{"compound": "amorphous InGaZnO4 surface with OH at an areal density of 6.9 nm⁻²", "system": "surface Ga atom (bonded to 4 O, and to N of the adsorbate; 1.1 Å below the adsorbate-free surface's top heavy atom) beside the adsorbed product of the step O-Ga(NMe2)2* + H2O → O-Ga(NMe2)(OH)* + HNMe2 (earlier: Ga(NMe2)3 monomer binds at O-H and loses NMe2 as HNMe2), adsorbed at a surface density of 0.86 × 10¹⁴ per cm²", "method": "HSE06 ΔSCF on r2SCAN+rVV10 geometries", "remark": "its lab check passed, but had no case like this; one small patch, and a learned potential made the glass; the surface is metastable, as it has a lower form; its calibration, in a metal, may not carry over; the product may have lower forms", "Ga 2p3/2 binding energy (referenced to the vacuum level of the adsorbate-free surface, calibrated to one measured line) [eV]": 1122.14}
{"compound": "reaction of Si(CH3)2(N(CH3)2)(OH) with H2O in the gas phase to give Si(CH3)(N(CH3)2)(OH)2 and CH4", "method": "ωB97X-D3(BJ)", "distance between the Si and C atoms of the reacting bond in the first reactant [Å]": 1.87, "Si–C Mayer bond order in the first reactant (reacting bond)": 1.12, "Hirshfeld charge of Si in the first reactant [e]": 0.45, "second reactant's reacting H–O bond length [Å]": 0.96, "H–O Mayer bond order in the second reactant (reacting bond)": 1.00}
{"compound": "amorphous Si2N2O surface with 1.7 NH2/nm², 3.4 OH/nm² and 3.4 NH/nm²", "system": "etch step (*NH)2(*O)SiF + HF(g) + H2O(g) → (*NH)2SiF2 + *OH + H2O(g) (HF breaking the Si-O back bond, with H2O as the proton's relay), Si–F = 1.59 Å, Si–O = 1.64 Å and Si–N = 1.69/1.71 Å at the reacting Si before scission of its 1.64 Å bond, 1.18 nm² supercell", "method": "transition-state theory on rev-vdW-DF2//r2SCAN+rVV10", "remark": "r2SCAN+rVV10 missed its lab check on barriers; a lower path may exist; a proton is already shared or passed in the adsorbed state; its edge-sharing tetrahedra may be unusually reactive; one patch of a glass that a learned potential made; one site of one small amorphous model; the surface is metastable, as it has a lower form", "log10 k (k in s⁻¹, reaction from the adsorbed state, 25 °C)": -26.3, "log10 k (k in s⁻¹, reaction from the adsorbed state, 250 °C)": -9.8, "log10 k (k in s⁻¹, reaction from the adsorbed state, 600 °C)": -1.1}
{"compound": "H interstitial in amorphous In-Ga-O (In:Ga = 1:5)", "system": "180-atom model no. 3", "method": "HSE06 (relaxed in HSE06) + transition-state theory with r2SCAN prefactors", "remark": "a learned potential made the glass; the activation energy is too high, to judge by measurements", "log10 of the Arrhenius prefactor of the diffusivity in cm²/s for charge +1 between 100 and 400 °C": -0.8}
{"compound": "cubic In2O3", "system": "molybdenum on the indium site next to gallium on the indium site, charge +2, spin 1/2, on the In site with 6 O at a mean 2.19 Å and the In site with 6 O at a mean 2.19 Å, about C1 symmetry, nucleus: O with 1 Mo at 1.94 Å and 3 In at 2.25 to 2.36 Å, 1.94 Å from the atom with the most spin", "method": "HSE06", "¹⁷O A_iso [MHz]": -2.76, "¹⁷O dipolar hyperfine coupling T (A∥ = a_iso + 2T) [MHz]": -7.55, "¹⁷O NQCC [MHz]": 2.15, "asymmetry parameter η": 0.16, "net unpaired spin inside the atomic Voronoi polyhedron [electrons]": 0.046, "p-orbital spin population in the atom's PAW sphere [electrons]": 0.020}
{"compound": "magnesium at the coincidence-lattice interface of molybdenum (110) with the nitrogen-terminated (0001) face of WC-type TaN", "system": "interfacial solute density of one atom per 1.05 nm², 15:14 surface cells in coincidence at 0.4°, TaN side strained by 1.4% and -0.7%", "method": "PBEsol", "remark": "not checked against measurements; an idealized interface, with no sites tried inside the TaN", "segregation energy at the preferred site with respect to the substitutional position in bulk Mo (negative = exothermic) [eV]": -0.92}
{"compound": "Br-terminated Si(100)-(2×1) (one Br per dimer atom)", "system": "one impact of a neutral 50 eV Ar atom, tilted 55° from normal incidence, impact parameter 1.80 Å relative to Br 2.1 Å above the top and 1.84 Å relative to Br 2.1 Å above the top, 0 K, depth referenced to the highest host atom (negative above)", "method": "r2SCAN molecular dynamics", "remark": "one trajectory, not a mean", "depth of the projectile at t = 304.5 fs [Å]": -6.05}
{"compound": "NiCl adsorbed on the mixed nickel/silicon-terminated (111) face of NiSi already carrying 7.8 nickel adatoms per square nanometer", "system": "supercell area of 1.16 nm²", "method": "r2SCAN+rVV10//rev-vdW-DF2", "remark": "the same calculation in rev-vdW-DF2 missed its lab check on clean surfaces", "formation energy referenced to solid Ni and gas-phase HCl and H2 [eV]": -1.75, "adsorption energy penalty vs. the clean surface (positive = weaker binding) [eV]": 0.30}
{"compound": "reaction HfCpCl3* + H* → HfCl3* + CpH* on Si-terminated HfSi(210) (axes b < c < a)", "method": "harmonic transition-state theory on rev-vdW-DF2", "remark": "this method missed its lab check on barriers; only an estimate, as no saddle converged", "base-10 logarithm of the per-site forward rate constant in s⁻¹ at 200 °C and unit coverages": -11.8, "base-10 logarithm of the per-site forward rate constant in s⁻¹ at 300 °C and unit coverages": -7.5, "base-10 logarithm of the per-site forward rate constant in s⁻¹ at 400 °C and unit coverages": -4.5, "lg(k_rev/s⁻¹) at 300 °C, site-normalised, unit coverages": -2.2}
{"compound": "freestanding (100)-oriented cubic Fm-3m ZrO2 thin film with a thickness of 6 cation layers", "system": "H2O coverage of 1 per 26 Å² on each side", "method": "r2SCAN+rVV10", "remark": "not checked against measurements; the film left that phase as it relaxed, and what it became depends on the search", "surface excess energy per unit area relative to the parent crystal and gaseous H2O at 0 K, averaged over both sides [J m⁻²]": 0.184, "energy above the monoclinic bulk (space group P21/c), with H2O referenced to the free molecule at 0 K [meV per cation]": 187.5}
{"compound": "amorphous In-Ga-Zn oxide (In:Ga:Zn = 2:1:3)", "system": "O atom (bonded to 1 In, 1 Ga and 2 Zn; 2.79 Å from the defect) at an O vacancy holding one H (charge +1; as H on metal; the missing O was bonded to 1 In, 1 Ga and 1 Zn; nearest metals Zn at 1.9 Å, In at 2.2 Å, In at 3.0 Å, Zn at 3.1 Å and Zn at 3.1 Å)", "method": "r2SCAN", "remark": "such values missed their lab check; a learned potential made the glass; includes a lasting rearrangement of the glass", "¹⁷O quadrupolar coupling constant C_Q [MHz]": 1.02, "electric field gradient asymmetry parameter": 0.34}
{"compound": "reaction Si2H6* + Br* → SiH3SiH2* + HBr* on Mo(321) precovered with 6.3 Br per nm²", "system": "supercell area of 1.11 nm²", "method": "optB88-vdW//rev-vdW-DF2", "remark": "not checked against measurements; an adsorbed state may be short-lived; it may split as it lands; the layer rearranges into a higher form than its reference, and a lower one may exist", "reaction energy E_rxn, non-interacting separate adsorbates [eV]": 0.96}
{"compound": "near-interface V_O plus H for Al2O3 on As-terminated In0.5Ga0.5As(001)", "system": "1.0 Å inside the amorphous Al2O3 layer from interface 1, the top As-terminated (001) In0.5Ga0.5As face", "method": "HISS", "remark": "one site in one model; includes a wider rearrangement of the stack; not checked against measurements", "passivation energy referenced to molecular H2 (negative = exothermic, EF at mid-gap of In0.5Ga0.5As) [eV]": 0.90}
{"compound": "a 4-atom Pd cluster on α-cristobalite SiO2(101) with 2.4 OSiMe3 and 2.4 OH per nm²", "system": "lowest form found, unreacted with the surface", "method": "PBEsol", "remark": "the same calculation in r2SCAN+rVV10 missed its lab check; may include a change of the surface itself; an atom lies within the surface; rests on an intact structure that is metastable against reacting with the surface", "binding energy per atom relative to isolated adatoms (positive = bound) [eV]": 0.39, "energy to remove one atom from the cluster as an isolated adatom [eV]": 1.02, "E_frag (2 + 2 atoms, fragments adsorbed) [eV]": 1.08}
{"compound": "complex of one oxygen vacancy and 2 hydrogen atoms near the interface of amorphous Al2O3 with the β-Ga2O3(-201) substrate", "system": "in the amorphous Al2O3, 0.7 Å away from interface 2", "method": "r2SCAN", "remark": "one site in one model; the passivant doesn't stay bonded at the defect; its depth differs with its charge; the same calculation in HSE06 missed its lab check", "Fermi-level position of the +4/+2 charge-state crossover above the β-Ga2O3 VBM [eV]": 2.07}
{"compound": "Co(CH3C(O)CC(CH3)O)(acac)* → Co(acac)* + CH3C(O)CC(CH3)O* on the Co/Si-terminated CoSi2(110) surface", "system": "acac: acetylacetonate", "method": "harmonic transition-state theory on r2SCAN+rVV10//rev-vdW-DF2", "remark": "the same calculation in rev-vdW-DF2 missed its lab check on barriers; the surface itself rearranges; the barrier may be too low, as DFT didn't follow the whole path; the barrier may be far too high, as the path may not begin at the reactant's lowest pose", "lg(k_rev/s⁻¹) at 300 °C, site-normalised, unit coverages": -7.0}